First-principles data

r2SCAN on HSE06 geometries predicts that Mg on B's site in BN in F-43m (charge +1, spin 1, about C3v symmetry, nucleus: B with 4 N at 1.51 to 1.58 Å, 1.51 Å from the atom with the most spin, mean of 3 alike) (remark: probably depends on the cell's size) has a nuclear quadrupole coupling constant of ¹¹B of -0.35 MHz and a spin-up minus spin-down electron count in the atom's Voronoi cell of -0.003 electrons.